Calculated properties

Formula	Symmetry	Functional	Result
cadmium mercury zinc sulfide (CdHg4Zn3S8)	R3m	DFT-r2SCAN	frequency of the lowest Γ-point optical mode (negative values denote imaginary frequencies) 15.85 cm⁻¹; average lattice thermal conductivity at 300 K 0.939 W/(m·K); basal-plane (⊥ c) lattice thermal conductivity at T = 300 K 1.109 W/(m·K); κL along the c axis at 300 K 0.597 W/(m·K); average κL at 300 K (isotopically pure) 0.948 W/(m·K)
Ba2SnGeO6	P21	DFT-r2SCAN	frequency of the lowest Γ-point optical mode (negative values denote imaginary frequencies) 41.63 cm⁻¹; average electronic part of the relative permittivity 3.262; isotropically averaged refractive index n(λ → ∞) 1.806